Simulation summary

formula	space group	functional	volume [Å³/atom]
HfZrSiSe₆	P3m1	PBEsol	20.8